First-principles data

We ran r2SCAN+rVV10 on AlB2N3 [#8] (at 7.5 GPa) and found that its maximum first-shell B–neighbour separation r_max is 1.474 Å and its volume strain ε_V is -3.754 %.